We ran LAK on r2SCAN geometries on a Ga atom (bonded to 4 O; to 5 O without the defect; 2.58 Å from the defect) at interstitial H (charge +1; as a hydroxyl; nearest metals Ga at 2.3 Å, Ga at 2.6 Å, In at 2.7 Å, Ga at 2.9 Å and Ga at 3.1 Å) in amorphous InGaZnO4 of low density (4.75 g/cm³) (remark: such values missed their lab check; a learned potential made the glass; includes a lasting rearrangement of the glass) and found that its C_Q(⁷¹Ga) is -34.6 MHz.